First-principles data

Q: What does RPBE on r²SCAN geometries give for one impact of a neutral 25 eV Ar atom on clean (100) surface of silicon with buckled dimers in a p(2×2) arrangement (incident at 55° from the normal, on a line that passes 0.80 Å from Si at the top and 1.31 Å from Si 1.4 Å below the top, slab at 0 K, at the moment of the greatest force on the projectile) (remark: not checked against measurements; one trajectory, not a mean)?
A: The relative potential energy (reference: substrate at rest, projectile far from the surface) is 7.44 eV.